KSrSb (P4/nmm) / optB86b-vdW / density 3.23 g/cm³